Computed values

As measured, As (R-3m) has a work function of 3.75 eV (photoelectric).
Task: estimate the DFT (LDA) result for a two-dimensional structure of orthorhombic arsenic (layer count 3).
Answer: electron work function 4.58 eV

Q: What does DFT-r2SCAN give for the (10-11) surface of 3R-CaSi2 (R-3m) (6.5 Å film)?
A: The electron work function is 4.02 eV.

Experimentally, NiSi (Pnma) has a work function of 4.84 eV.
Task: estimate the DFT-r2SCAN result for the (100) face of orthorhombic nickel monosilicide (NiSi) (No. 59) (8.8 Å thick).
Answer: electron work function 4.86 eV

Q: What does RPBE give for the (11-20) face of rhombohedral C2 Sc1 Ta1 (No. 166) (6.3 Å thick)?
A: The electron work function is 3.04 eV.

Task: estimate the PW91 result for the (100) surface of Au3CuSn4 (C2/m) (11.0 Å film).
Answer: electron work function 4.16 eV

Task: estimate the DFT-PBE result for the (001) face of orthorhombic Hf1 N3 Zr2 (No. 71) (19.3 Å thick).
Answer: electron work function 2.78 eV

Q: What does DFT (LDA) give for the (100) face of monoclinic Ni1 Pd1 (No. 12) (4.3 Å thick)?
A: The electron work function is 5.37 eV.

Task: estimate the DFT-r2SCAN result for the (100) face of tetragonal Li2 Sn5 (No. 127) (15.2 Å thick).
Answer: electron work function 3.76 eV